According to r²SCAN+D3(BJ), Si₂TaTe₂Zr (Imma) has a computed bandgap of 0.00 eV.

At the HSE06 hybrid DFT level, CHf₂Ru₆ (Fm-3m) shows a computed bandgap of 0.00 eV.

At the HSE06 hybrid DFT level, Br₂F₄Rb₂Te (I4/mmm) shows a computed bandgap of 3.20 eV.

According to PBEsol0, GaN₄Sc₃ (Pmmm) has a computed bandgap of 2.16 eV.